DFT results

Calculations on migration of the chromium interstitial in hexagonal Zr (zirconium) (space group P6_3/mmc) with PBEsol on r2SCAN geometries (remark: not checked against measurements; activation energies built on it missed their lab check) yield a migration barrier Em (∥ [001]) of 0.14 eV.
Calculations on the gas-phase conversion of AlH(CH3O)(CH3) to AlH(CH3O)2 via protonolysis by CH3OH with release of CH4 with ωB97X-D3(BJ) yield a length of the newly formed Al–O bond in the first product of 1.69 Å, a MBO(Al–O) for the new bond in the first product of 1.15, a Hirshfeld stockholder charge on the first product's aluminum atom of 0.63 e, a H-C distance (new bond, second product) of 1.10 Å and a Mayer bond order between the newly bonded H and C atoms in the second product of 1.00.
Calculations on the beryllium–scandium complex (BeAl–ScAl) in AlN (aluminium nitride) (charge 0, spin 1/2, about C1 symmetry, nucleus: Al with 4 N at 1.86 to 1.89 Å, 1.89 Å from the atom with the most spin) with HSE06 (remark: the isotropic part lacks core polarization) yield a smallest-magnitude principal value of the ²⁷Al hyperfine tensor of -24.7 MHz, a principal ²⁷Al hyperfine coupling of second-largest magnitude of -27.5 MHz and a principal ²⁷Al hyperfine coupling of largest magnitude of -28.2 MHz.
Calculations on the reaction SiH2Cl2 → SiH2Cl* + Cl* (dissociative adsorption) on clean Co(0001) (0.84 nm² cell) with RPBE//r2SCAN+rVV10 (remark: not checked against measurements) yield a reaction energy relative to the separated reactants of -1.04 eV.